{"compound": "cubic CaCl2", "space_group": "Fm-3m, no. 225", "method": "PBEsol", "a-axis lattice constant [Å]": 6.619, "ρ_calc [g/cc]": 2.542, "⟨dNN⟩ [Å]": 2.866, "closest atom–atom distance [Å]": 2.866, "expt.": "CaCl2 (Pnnm): density = 2.1 g/cm³ (298 K)"}
{"compound": "monoclinic ordered Sn0.5Ge0.5Se2", "space_group": "P2/m, no. 10", "system": "two-dimensional crystal, 3 layers", "method": "r²SCAN+D3(BJ)", "ionisation energy [eV]": 5.98}
{"compound": "monoclinic RuNiSi2", "space_group": "P2_1, no. 4", "method": "PET-OMat-S (machine-learned potential)", "incompressibility [GPa]": 211}
{"compound": "trigonal ordered W0.5Mo0.5Se2", "space_group": "P-3m1, no. 164", "system": "neutral V_{Mo} defect, 36-atom cell", "method": "LDA", "remark": "doubtful", "net spin magnetic moment per cell [μB]": 0.002}
{"compound": "Ge3Si3N8", "space_group": "Cc", "system": "Al substituting for Ge (site 1 of 3), 1 in 6", "method": "PBE", "remark": "doubtful", "net spin magnetic moment per cell [μB]": 0.494, "highest spin magnetic moment among all atomic sites [μB]": 0.053}
{"compound": "monoclinic ordered Sc0.8Al0.2N", "space_group": "C2/m, no. 12", "method": "PBE", "calculated band gap Eg [eV]": 0.27}
{"compound": "ZnCd3O4", "space_group": "Pm-3m", "method": "PBEsol", "D(E) averaged from about 0.4 eV below to about 0.4 eV above EF [states/eV per atom]": 0.047}
{"compound": "TiSi", "space_group": "Cmmm", "system": "(010) surface, 6.2 Å film", "method": "LDA (VWN)", "D(E) averaged from about 0.2 eV below to about 0.2 eV above EF [states/eV per atom]": 0.748}